DFT results

Compound	System	Theory	Average distance between the defect S atom and 3 neighboring Ga atoms [Å]	net μ_spin [Bohr magnetons]
α-gallium nitride	complex formed by S incorporated on the N sublattice and Zn incorporated on the Ga sublattice, charge 0, Cs symmetry	r2SCAN	2.231	0